1. ordered Ta₀.₅Nb₀.₅N [P6̄m2]: PET-OMAD-S (machine-learned potential) C44 202.6 GPa
2. ZrTiC2 [R-3m]: DFT (PBE) (remark: doubtful: it includes the strain energy of another functional's geometry) E_form -0.84 eV atom⁻¹
3. TiTaAl₄ [P2/m]: DFT-LDA electronic density of states near the Fermi level (within about 0.4 eV) 0.424 states/eV per atom
4. LiInAsCl [R3m], (112̄0) surface, 6.3 Å thick film: SCAN ionization energy 5.25 eV
5. ordered Mg₀.₂₅Cd₀.₇₅Se₀.₅Te₀.₅ [P3m1], (112̄0) surface, 11.3 Å thick film: DFT (PBE) mean NN distance 2.682 Å, extent of the slab's atomic coordinates along the surface normal 9.852 Å, minimum interatomic distance 2.508 Å
6. NaI, (110) film, about 11 Å thick, with Ag for the outermost Na: PBEsol+D3(BJ) ionization energy 6.18 eV
7. ordered In₀.₅GaAl₀.₅O₃ [R3], neutral vacancy on the aluminum sublattice, 40 atoms per supercell: r2SCAN meta-GGA net magnetic moment of the simulation cell (spin only) 3 Bohr magnetons, maximum local spin moment 0.525 Bohr magnetons
8. hexagonal La2O3 [P-3m1], neutral O vacancy (4-fold site), 30-atom cell: DFT (PBE) average outward displacement of the defect's nearest neighbors 0.077 Å, maximum host-atom displacement Δr_max 0.117 Å
9. Ca₂CuO₃ [Immm], (001) surface, 18.1 Å thick film: DFT-LDA surface energy γ 1.13 J/m²
10. TaNbO₅ [P2/m]: DFT (PBE) mean atomic volume 17.8 Å³/atom
11. ZnTiO₂Cl₂, chlorine-site bromine (next to 2 Ti) in a sheet, site fraction 1/8: HSE03 theoretical largest eigenvalue gap in the neighborhood of the Fermi level 3.284 eV, theoretical electronic gap between occupied and empty levels 3.284 eV
12. La₃Y [P6₃/mmc], (0001) surface, 6.0 Å thick film: DFT (PBE) mean NN distance 3.476 Å, extent of the slab's atomic coordinates along the surface normal 2.822 Å, minimum interatomic distance 3.476 Å
13. RuFeNiAl [F4̄3m], ruthenium-site platinum, site fraction 1/8: DFT (PBE) a-axis lattice constant 5.892 Å, average distance from the impurity site to the 8 nearest atoms 2.573 Å, change in average atomic volume 0.565 %
14. β-brass (CuZn) [Pm-3m], (110) surface, 8.4 Å film: DFT-LDA (remark: doubtful: it includes the strain energy of another functional's geometry) surface energy γ 1.57 J/m²
15. HfSnS₄ [P2/m], 2D sheet, 2-layer slab: PBE+D3(BJ) energy of cleavage 0.36 J/m²
16. ordered Ge₀.₅Si₀.₅O₂ [P2₁/c], (001) surface, 7.0 Å thick film: LAK ionization energy 7.60 eV
17. Ta₂Nb₄CN₂ [C2]: DFT (PBEsol) (remark: doubtful: it includes the strain energy of another functional's geometry) mixing enthalpy with respect to P3̄1m Ta₆CN₂ and P3̄1m Nb₆CN₂ -4.149 meV per atom
18. β-cristobalite SiO2 [I-42d], (110) surface, 12.5 Å film: r2SCAN meta-GGA ionization energy 8.53 eV; vs expt.: SiO2 (amorphous): ionisation energy = 9.4 eV
19. ordered In₀.₅Ga₀.₂₅Al₀.₂₅N [P3m1], neutral indium antisite on the gallium site, 32-atom cell, μi = μi(pure element): SevenNet-0 (machine-learned potential) formation energy 1.09 eV
20. ordered BiSbTe₂.₇₅Se₀.₂₅ [Pm]: PBE+D3(BJ) crystallographic density Dx 7.261 g cm⁻³, mean NN distance 3.033 Å, a-axis lattice constant 7.461 Å, lattice parameter b 4.307 Å, unit-cell edge length c 20.12 Å, lattice angle β of the conventional cell 97.16 deg
21. Cu, silicon on a lattice site, site fraction 1/27: DFT (PBEsol) a-axis lattice constant 3.581 Å, average distance from the impurity site to the 12 nearest atoms 2.529 Å, change in average atomic volume 0.179 %
22. CuCrF₄ [Cmmm], (100) surface, 13.5 Å thick film: DFT (PBEsol) workfunction 5.70 eV
23. Na₃Sc₃Ag₆As₄P₂ [P321]: HSE06 hybrid DFT (remark: doubtful: the step to a band edge, which was taken from another method's bands, may not hold here) theoretical electronic gap between occupied and empty levels 0.000 eV
24. LaIn₃ [Pm3̄m], (111) surface, 8.1 Å thick film: revPBE workfunction 3.41 eV